DFT results

Ca2MnSeO6 (space group I4/m) was studied in DFT (r2SCAN) (remark: not the ground state), where its highest Γ-point phonon frequency of the simulation cell equals 602.1 cm-1 and its max. atomic spin moment ms equals 2.723 Bohr magnetons. Within DFT (r2SCAN), ordered CsK0.5Rb0.5PtC2 (space group Cm) (remark: doubtful: differences from other cells or methods may come from unequal k-meshes, smearings or other settings) is found to have a highest Γ-point phonon frequency of the simulation cell of 1841 cm-1. Within DFT (r2SCAN), Ba4NaCuO6 (space group C2/m) is found to have a highest Γ-point phonon frequency of the simulation cell of 588.2 cm-1. Within PET-OMAD-S (machine-learned potential), Hf3Pd3CuAu2In3 (space group Imm2) is found to have a highest Γ-point phonon frequency of the simulation cell of 166.4 cm-1 and an E_mix (ref. HfPdCuIn and HfPdAuIn, both F-43m) of 4.347 meV/atom. Within DFT (r2SCAN), Cu2CdGeSe2S2 (space group P1) is found to have a highest Γ-point phonon frequency of the simulation cell of 338.9 cm-1 and an E_mix (ref. Cu2CdGeSe4 and Cu2CdGeS4, both I-4) of 3.232 meV/atom. Within DFT (r2SCAN), ScS2 (space group C2/m) is found to have a highest Γ-point phonon frequency of the simulation cell of 531.5 cm-1. ordered MgTe0.25Se0.75 (space group Pm-3m) was studied in DFT (r2SCAN), where its highest Γ-point phonon frequency of the simulation cell equals 271.6 cm-1 and its E_mix (ref. MgSe and MgTe, both Fm-3m) equals 46.27 meV/atom. Cs2Cu2TeSe (space group Pm) was studied in DFT (r2SCAN), where its highest Γ-point phonon frequency of the simulation cell equals 311.5 cm-1 and its E_mix (ref. CsCuSe and CsCuTe, both Cmcm) equals 4.763 meV/atom.